First-principles data

At the DFT-r2SCAN level, the (100) surface of Tl (Im-3m) (ending in Tl over Tl) shows an outward displacement of the outermost Tl atoms relative to the slab centre of -0.22 angstrom.